Simulation summary

Formula	Symmetry	Case	Functional	Remark	Result	measured
C5Mn12Ta12	F-43m, no. 216	spin polarization neglected	r2SCAN	-	volume 12.7 Å³/atom	-
AlInNbTe5	P21, no. 4	-	r2SCAN+rVV10	-	energy of formation -0.47 eV/atom	-
Fe5GeZr	P63/mmc, no. 194	-	r2SCAN	-	net moment 1.78 μB/atom	-
α-NbO2	I41/a, no. 88	spin polarization neglected	r2SCAN	-	energy of formation -2.79 eV/atom	NbO2 (I41/a): formation enthalpy = -2.76 eV/atom (298 K)
Cu3CdSbS5	C222	-	r2SCAN+rVV10	-	net moment 0.00 μB/atom	-
(11-20) AsNaO4Zn surface	P63, no. 173	-	r2SCAN	-	surface energy 0.78 J/m2	-
H6SrTi2	P21/m, no. 11	-	r2SCAN	-	net moment 0.00 μB/atom	-
AsCaZr	I4/mmm, no. 139	-	r2SCAN	-	energy of formation -1.02 eV/atom	-
Ga7Ge2	C2/m, no. 12	-	r2SCAN	-	volume 20.1 Å³/atom	-
Cs3Na2Mn2F9	I4/mmm	-	r2SCAN+U	-	calculated least direct gap 4.84 eV	-
N5NbWZr	Pmmn, no. 59	-	r2SCAN	-	net moment 0.00 μB/atom	-
N4TbTiV	Pnma, no. 62	-	r2SCAN	-	volume 10.8 Å³/atom	-
Br12CdCr3Cs3Rb	R-3, no. 148	-	r2SCAN+rVV10	-	density 4.69 g/cm³; energy above competing phases 19 meV/atom; cohesive energy 3.13 eV/atom	-
As2Cu15O20	C2/m, no. 12	-	r2SCAN	-	volume 10.8 Å³/atom	-
CoGa3Mn4	Im-3m, no. 229	-	r2SCAN	-	bulk modulus 119 GPa	-
As2LaTi	Pbcm, no. 57	-	r2SCAN+rVV10	the magnetic order is undecided	net moment 0.00 μB/atom	-
OScZn	R-3m, no. 166	-	r2SCAN	-	net moment 0.00 μB/atom	-
Bi2Cs3In	Ibam, no. 72	-	r2SCAN+rVV10	-	shear modulus 6 GPa; Young's modulus 15 GPa	-
FeMn3Nb12	Fm-3, no. 202	-	PBEsol	-	energy of formation 0.02 eV/atom	-
Ga2V5S8	P-1	no spin	r2SCAN	-	volume 16.2 Å³/atom	-
BrH4Mn2Rh	P-4m2, no. 115	-	HSE06	-	calculated band gap 1.20 eV	-
8H-SiC	P63mc	-	evGW0 from r2SCAN	-	least direct gap by evGW0 4.31 eV	SiC (cubic, F-43m): smallest direct gap = 6.0 eV (300 K)
Ge2MnNiY	P4/nmm, no. 129	-	r2SCAN	-	bulk modulus 101 GPa	-
NOsRe3	P-6m2, no. 187	-	r2SCAN	-	energy of formation -0.07 eV/atom	-
GeRh2Y3	P21/m, no. 11	-	r2SCAN	-	energy of formation -0.88 eV/atom	-
BLiSi2	P42/nmc, no. 137	-	PBEsol	-	energy of formation -0.17 eV/atom	-
MoNi2O4	Fd-3m, no. 227	-	r2SCAN+U	-	bulk modulus 190 GPa	-
Co2Rh3Sr	P6/mmm, no. 191	-	r2SCAN	-	largest atomic moment 2.16 μB; magnetisation 0.00 T; size of the spin polarisation at Fermi level 0.00 %; lead of parallel spins over the best other order -5 meV per magnetic atom	-
Ca3Sb4Y2	P-1, no. 2	-	r2SCAN	-	energy of formation -1.29 eV/atom	-
In2Sn5V3	P4/mbm, no. 127	-	r2SCAN	-	net moment 0.00 μB/atom	-
La4CuP4O	R-3m	-	r2SCAN+rVV10	-	energy of formation -1.80 eV/atom	-
Fe3Li2N3	Cm, no. 8	-	r2SCAN	-	net moment 0.00 μB/atom	-